Calculated properties

| Compound | Symmetry | Case | Functional | Largest spin moment on one atom [μB] |
|---|---|---|---|---|
| Cl₁₂Cu₂SiSn | P1̄, triclinic | - | HSE06 | 0.598 |
| CrF₆MgRb | P312, trigonal | - | HSE06 | 2.397 |
| Y2Fe17C3 | R-3m | - | PBE | 2.620 |
| CrZn | P4/nmm | spins up-down-up-down | HSE06 | 1.344 |
| F₁₀Na₄TiV | C2/m, monoclinic | - | r²SCAN | 2.192 |